Simulation summary

diamond cubic Si (space group Fd3̄m), substitutional B impurity neighboring a Si interstitial, charge 0, spin 1/2, about Cs symmetry, nucleus: Si with 1 B at 1.98 Å and 3 Si at 2.36 to 2.53 Å, part of the defect, 1.98 Å from the atom with the most spin
functional: r²SCAN on HSE06 geometries
remark: this charge is never the stable one
net spin on the atom (in its Voronoi cell): 0.040 electrons